Simulation summary

Within transition-state theory on ωB97M-V//r²SCAN+rVV10 with a CCSD(T) cluster correction, the reaction O-SiHCl2* + H2O + H2O → O-SiHCl(OH)* + HCl + H2O (co-reactant's ligand exchange; following O-H* + SiHCl3 → O-SiHCl2* + HCl; the grafted Si is bonded to one O of the surface) on α-cristobalite SiO2(101) with 4.9 single silanols per nm² (1.63 nm² cell) (remark: r2SCAN+rVV10 missed its lab check on barriers; a higher saddle may lie on the way; the products lie above the transition state) is found to have a log10 of the rate constant in s⁻¹ from the adsorbed state at 100 °C of 3.0, a log10 of the rate constant in s⁻¹ from the adsorbed state at 200 °C of 4.9, a log10 of the rate constant in s⁻¹ from the adsorbed state at 300 °C of 6.0 and a log10 of the rate constant in s⁻¹ from the adsorbed state at 400 °C of 6.9.